r2SCAN+rVV10 predicts that Ba2Au2Sb [C2/m] has a states at Fermi level with spin-orbit coupling of 0.40 per eV per atom.